Computed values

formula, symmetry, system, theory, remark, result, measured
diamond cubic Si, -, "vacancy on the Si sublattice, +2 charge state, 1 × 10²⁰ defects per cm³, excluding phonon scattering by free carriers", PBEsol (partly with r²SCAN force constants) + T-matrix and Boltzmann transport, "the same calculation in r2SCAN missed its lab check on dopants that give free carriers; the change in the bonds probably reaches beyond the atoms calculated; from a small supercell, whose images affect the defect strongly; a lower structure may have been missed; this charge state may not be the stable one; rough, as an atom is too loosely held to be harmonic; sensitive to a small gap between the defect's levels", mean defect scattering rate of 1 THz phonons 2.9 ns⁻¹; mean defect scattering rate of 1.5 THz phonons 39 ns⁻¹; mean defect scattering rate of 2 THz phonons 630 ns⁻¹; mean defect scattering rate of 3 THz phonons 190 ns⁻¹; mean defect scattering rate of 4 THz phonons 170 ns⁻¹; mean defect scattering rate of 6 THz phonons 130 ns⁻¹, -
the gas-phase dissociative electron attachment e⁻ + Sn(NMe2)4 → Sn(NMe2)3 + NMe2⁻, -, -, PBE0-D3(BJ)//ωB97X-D3(BJ), not checked against measurements, thermodynamic threshold energy at 0 K 1.77 eV, -
amorphous In-Zn oxide (In:Zn = 1:3), -, "Zn atom (bonded to 3 O; to 4 O without the defect; 2.63 Å from the defect) at an O vacancy (charge +2; the missing O was bonded to 4 Zn; nearest metals Zn at 2.4 Å, Zn at 2.5 Å, Zn at 2.6 Å, Zn at 2.6 Å and Zn at 3.3 Å)", r2SCAN, "not checked against measurements; a learned potential made the glass; includes a lasting rearrangement of the glass; without the cell's charged background, about 0.2 eV higher per unit of positive charge; with the core hole its sign may differ", initial-state Zn 1s binding energy relative to the average for zinc in the defect-free film 0.50 eV; initial-state Zn 1s core-level binding energy shift relative to the same atom in the defect-free structure 0.57 eV, -
t-HfO2 (P42/nmc), -, "epitaxial constraint: polar phase (011), biaxial strain +3%, orientation chosen by lowest energy for this phase", r²SCAN+rVV10, "the tetragonal cell is distorted, and is tetragonal only on average", density ρ 10.256 g/cm^3; effective frequency of the polar phonons 271 cm-1, -
amorphous InGaZnO4 generated with a cooling rate of 270 K/ps, -, "H atom (neighbours Zn at 1.59 Å (which has 3 O), Zn at 2.02 Å (4 O); nearest O at 2.65 and 2.66 Å) at interstitial H (charge -1; as H on metal; nearest metals Zn at 1.6 Å, Zn at 2.0 Å, In at 2.7 Å, Ga at 2.8 Å and Zn at 3.1 Å)", r2SCAN, "such values missed their lab check, which had only other elements; a learned potential made the glass; usually not the lowest form at this charge; includes a lasting rearrangement of the glass", ²H quadrupole coupling C_Q (eQV_zz/h) 0.055 MHz; η (EFG) 0.26, -
"bare WC(0001), ending in W", -, "reaction aniline → C6H6N* + H* (by C-H scission), cell footprint 0.88 nm², gas pressure set to 10 Pa", transition-state theory on r²SCAN+rVV10, this method missed its lab check on sticking probabilities; with estimated vibrations, "log10 A (s⁻¹), reaction from the adsorbed state, 250 °C 13.3; log10 of the surface reaction rate constant relative to the adsorbed state, k in s⁻¹, T = 250 °C 3.0", -
V_O near the SiO2/4H-SiC(1-100) interface, -, "4.6 Å from interface 2 in a-SiO2, coordinated by 2 Si", HISS, one site in one model; not converged with the cell's size; the same calculation in HSE06 missed its lab check, E(+2/+1) − E_V in terms of the 4H-SiC valence band edge 2.11 eV, -
heavily doped InGaZnO4 (R3m) in which 1.4×10²¹ thallium atoms per cm³ replace 11.1% of the gallium atoms, -, "Ga/Zn layer-ordered crystal, periodic neutral dopants, pristine r2SCAN cell, no SOC", LAK on r²SCAN geometries, not checked against measurements, "energy shift of the top of the valence band on doping, with the cores of the host atoms lined up 0.027 eV; Bloch character retained by the valence band edge 96 %; atom-projected weight of Tl at the valence band edge E_V 0.1 %; conduction-band shift ΔE_c relative to the undoped crystal, aligned at the host cores -0.179 eV; Bloch spectral weight of the CB edge 96 %; proportion of the CBM wavefunction residing on Tl 9.4 %", -
initially clean Ge(100)-p(2×2) with buckled dimers after adsorption of 12.5 Cl atoms per nm², -, "reaction HCl(g) → Cl(surface) + 1/2 H2(g), surface unit cell of 1.28 nm²", RPBE//r²SCAN+rVV10, "r2SCAN+rVV10 missed its lab check on metals; a rebuilt layer, which a real surface needn't reach", average reaction energy from zero to this coverage -0.42 eV, -
(11-20)-oriented α-AlF3, -, "ligand transfer F* + Al(CH3)3 → CH3* + AlF(CH3)2, which hands CH3 to a top Al atom (originally bonded to 5 F), surface unit cell of 1.39 nm²", HSE06-D3(BJ)//r²SCAN+rVV10, r2SCAN+rVV10 missed its lab check on barriers; a higher saddle may lie on the way, E_a from the adsorbed state 0.26 eV; transition state energy with respect to the separated reactants -1.67 eV; energy barrier of the back reaction from the adsorbed products 0.41 eV; overall activation barrier including product desorption (maximum energy increase from any state to a subsequent one) 1.77 eV, -
t-ZrO2, -, substitutional vanadium impurity at the zirconium site, DD-RSH-CAM, a charge may not be stable; this method missed its lab check on levels, "zero-phonon line for electron capture in charge state 0 3.67 eV; E_rel (e⁻ capture at q = 0) 1.64 eV; ⟨ħω⟩ (e⁻ capture, initial q = 0) 76 meV; HR factor S, lower limit (e⁻ capture, charge state 0) 21.6; configuration-coordinate crossing-point barrier for electron capture by the 0 charge state 0.63 eV; PL band maximum ħω_max for radiative capture of a CBM electron in charge state 0 2.03 eV", -
Nb2LaRb2O7, Cmcm, "r2SCAN-relaxed structure, c < b < a", LAK + Boltzmann transport with a constant mean free path, "the same calculation in r2SCAN missed its lab check; the mean Hall coefficient's sign depends on the scattering that is assumed; may not be converged; so anisotropic that a polycrystal's value can lie far from the mean; numerically unsure, as it hardly conducts in one direction", "295 K ordinary Hall coeff. (low field, B along a, − for electrons, + for holes) -11.4 ×10⁻¹⁰ m³/C; ordinary Hall effect (OHE) coefficient in a weak b-axis magnetic field at 295 K (negative for electrons) -10.6 ×10⁻¹⁰ m³/C; ordinary Hall resistivity per unit field ρ_H/B at 295 K for weak B along c (negative for electron-like conduction) -8.62 ×10⁻¹⁰ m³/C; directional mean of the ordinary Hall coefficient for ω_cτ ≪ 1 at 295 K (R_H < 0 for electrons) -10.2 ×10⁻¹⁰ m³/C", -
hydroxyl-covered (0001) face of alpha-Al2O3 bearing 15.3 bridged OH groups per square nanometre, -, "N atom (in C6H16HfN2; bonded to 2 C and Hf; accepting an H bond from O; one of 2 alike) of the adsorbed product of the step O-H* + O-Hf(NEtMe)3* → (O)2Hf(NEtMe)2* + HNEtMe (earlier: Hf(NEtMe)4 binds at O-H and loses NEtMe as HNEtMe), areal coverage of 0.73 per square nanometer", r²SCAN ΔSCF on r²SCAN+rVV10 geometries, not checked against measurements; the product may have lower forms, "N 1s core-level shift relative to N bonded to 2 C and one Hf in gas-phase Hf(NEtMe)4 -1.26 eV; initial-state N 1s binding energy shift with respect to N bound to 2 C and Hf in gaseous TEMAH -0.67 eV; relaxation contribution to the N 1s chemical shift, referenced to N bonded to 2 C and one Hf in the free Hf(NEtMe)4 molecule -0.59 eV", -
monoclinic (P21/c) Hf0.5Zr0.5O2 with Ca on 6.25% of the cation sites and compensating vacancies on 3.12% of the O sites, -, "stress-free, one quasi-random Hf15Zr15Ca2O62 cell", PBEsol, not checked against measurements, relative energy with respect to the ferroelectric Pca2_1 phase -41.7 meV per formula unit, -
C15 V2Ta, -, at the r2SCAN equilibrium geometry, LAK, -, average Fermi velocity 2.05 ×10⁵ m/s, -
[SnF(OH)(H2O)2] species in an aqueous medium, -, "singlet, see-saw structure", ωB97M-V/SMD//B3LYP-D4 with no outer waters, -, E_HOMO -9.138 eV; LUMO energy (may be a diffuse state) 0.808 eV; ΔE_solv (continuum model) -121.7 kJ mol⁻¹; total dipole moment 8.21 D, -
"Pca2₁ Hf0.5Zr0.5O2 with 6.25% Gd on cation sites, compensated by vacancies on 1.56% of O sites", -, "(001) layer under equibiaxial strain of -2%, one Hf15Zr15Gd2O63 special quasi-random cell, domain-wall-free switching with interchange of spacer and polar sublayers", r²SCAN+rVV10, not checked against measurements, "energy barrier to polarisation reversal, ΔE_b 53.6 meV per formula unit; E_reversed − E_initial (dopants fixed in place) 26.0 meV per formula unit; ½ΔP on switching, c-axis component 55.0 μC/cm²", -
RhSi, P2_13, "freestanding (111) thin film (t = 0.81 nm), asymmetric slab of 12 atomic layers, Rh-terminated top surface cut 0.81 Å above the next Si layer", r2SCAN, not checked against measurements, excess energy with respect to bulk at 0 K 0.395 eV atom⁻¹; excess energy normalized by the nominal surface area at 0 K 2.00 J/m2, -
parallel bilayer of BN with its upper layer shifted 5/12 of the cell's long diagonal from Ab Ab stacking, -, "under a vertical pressure of 8 GPa, sites lettered from the bottom, anions in capitals, Ab Bc is at 1/3", r²SCAN+rVV10, not checked against measurements, energy (enthalpy) relative to Ab Bc stacking 7.44 meV per unit cell; interlayer separation measured between the facing planes of atoms 2.934 Å; ΔV (top vacuum − bottom vacuum) 201.9 mV, -
amorphous ternary oxide containing indium and gallium in a mole ratio of 1 to 1, -, "O atom (neighbours Ga at 1.83 Å (which has 4 O), Ga at 1.92 Å (3 O), In at 2.14 Å (4 O); 2.86 Å from the defect) at an O vacancy (charge +1; the missing O was bonded to 3 Ga; nearest metals Ga at 1.9 Å, Ga at 2.2 Å, Ga at 2.2 Å, Ga at 3.3 Å and In at 3.3 Å)", LAK on r²SCAN geometries, not checked against measurements; a learned potential made the glass; it may ionize in a larger cell; this form is never the stable one in HSE06, isotropic ¹⁷O hyperfine constant a_iso -83.0 MHz; smallest-magnitude ¹⁷O A-tensor principal component -76.0 MHz; ¹⁷O hyperfine principal value (intermediate in magnitude) -76.0 MHz; ¹⁷O hyperfine tensor eigenvalue of greatest magnitude -98.0 MHz, -
"bare Ru(0001) vs. amorphous Si3N4 (4.3 nm⁻² NH2, 4.3 nm⁻² NH)", -, "initial uptake of tetrakis(dimethylamido)titanium after the inhibitor acetylacetone (enol) (100 Pa; a layer with a one-molecule gap in each cell wherever it stays), 10 Pa precursor partial pressure", transition-state theory on r²SCAN+rVV10 (no better than guessing on published processes), "this method missed its lab check on sticking probabilities; first steps on ideal surfaces, not a film's selectivity; one patch of a glass that a learned potential made; the slab has a lower form; this approach missed its lab check on selectivity; uptake on Ru(0001) may be too high", "lg of the substrate-to-substrate uptake rate ratio, Ru(0001) divided by Si3N4, T = 150 °C 3.3; lg of the substrate-to-substrate uptake rate ratio, Ru(0001) divided by Si3N4, T = 250 °C 3.8; lg of the substrate-to-substrate uptake rate ratio, Ru(0001) divided by Si3N4, T = 350 °C 3.0", -
dissociation of WOS2 into WOS and S in the gas phase, -, -, CCSD(T)//ωB97X-D3(BJ), not checked against measurements; some of this molecule's thresholds have a large triples correction; a ground state's spin is unsure, dissociation energy at 0 K 4.68 eV, -
the gas-phase abstraction SiH3CH3 + Br → SiH2CH3 + HBr, -, -, PBE0-D3(BJ)//ωB97X-D3(BJ), -, enthalpy change from reactants to products at 298 K 11.4 kJ mol⁻¹, -
Si dangling bond (backed by two Si and one O) with added H near the interface of SiO2 on Si(001) (model 3), -, 0.8 angstroms inside the silicon from interface 2, HSE06, one site in one model, total spin magnetic moment (q = 0) 0.00 μ_B, -
gas-phase reaction FeOF⁻ → FeO⁻ + F, -, -, ωB97M-V//ωB97X-D3(BJ), "not checked against measurements; unsure, as CCSD(T) disagrees; spin-contaminated", ΔE of dissociation at 0 K 5.87 eV, -
"polar orthorhombic (Pca21) HfO2 with Al on 6.25% of the cation sites, Si on 3.12% of the cation sites and compensating vacancies on 1.56% of the O sites", -, "stress-free, one quasi-random Hf29Al2SiO63 cell, single domain, axis 1 the long one and 3 along the polarization as counted from fluorite", PBEsol, not checked against measurements, "effective piezoelectric coefficient d33,f of a clamped film along c -4.54 pm/V", -
face-centered cubic Au, -, -, PBEsol, not checked against measurements, λ_ep 0.165; transport electron-phonon coupling constant λ_tr 0.165; logarithmic average phonon frequency ω_log 9.35 meV, electron–phonon coupling constant = 0.13 (femtosecond pump-probe reflectivity)
"loss of one Br atom from adsorbed SiBr3Cl to the surface, forming SiBr2Cl* and Br*, on Si-terminated NbSi2(10-12)", -, -, harmonic transition-state theory on optB88-vdW//rev-vdW-DF2, the same calculation in rev-vdW-DF2 missed its lab check on barriers, "log10 of the rate constant of the forward reaction in s⁻¹ at 200 °C 9.3; log10 of the rate constant of the forward reaction in s⁻¹ at 300 °C 9.9; log10 of the rate constant of the forward reaction in s⁻¹ at 400 °C 10.3; log10 of the site-normalized backward rate constant in s⁻¹ at unit coverages, 300 °C -2.2; reactive sticking coefficient at 300 °C (log10) -2.1", -
isolated neutral K–Hf atom pair, -, "lowest state found, E(AB) − E(A) − E(B)", scalar-relativistic PBE0, "not checked against measurements; lacks spin-orbit coupling, which matters here", V(r = 2.8 Å) 0.086 eV; V(r = 3 Å) -0.066 eV, -
rutile SnO2, P42/mnm, "N on O's site next to N on O's site, in its lowest form at each charge", HSE06, the supercell may bias an open shell's anisotropy; not checked against measurements, "variation in defect formation energy with Fermi level at the top of the valence band, charge state -1, isotropic volume change of -1.5% 119 meV; variation in defect formation energy with Fermi level at the top of the valence band, charge state -1, isotropic volume change of +1.5% -118 meV; strain-induced shift in formation energy under -2% in-plane biaxial strain on (001), q = -1, E_F = E_VBM 188 meV; strain-induced shift in formation energy under +2% in-plane biaxial strain on (001), q = -1, E_F = E_VBM -169 meV; strain-induced shift in formation energy for the lowest-energy defect orientation, uniaxial stress along [100], -1% strain, q = -1, E_F = E_VBM 8 meV; strain-induced shift in formation energy for the lowest-energy defect orientation, uniaxial stress along [100], +1% strain, q = -1, E_F = E_VBM -29 meV", -
isolated neutral Ni–Hf atom pair, -, "head-on approach along the lowest potential curve found, at the stated c.m. energy", scalar-relativistic MP2, "not checked against measurements; less sure, as one determinant describes the pair poorly", distance of closest approach at 300 eV 0.843 Å, -
C on O's site with added F near the interface of amorphous SiO2 on amorphous InGaZnO4 (model 2), -, 2.0 Å into the amorphous InGaZnO4 from interface 1, HISS, one site in one model; the glass itself may hold the carrier; includes a wider rearrangement of the stack; the same calculation in HSE06 missed its lab check, thermodynamic transition level ε(+3/+1) relative to the valence band maximum of amorphous InGaZnO4 3.28 eV, -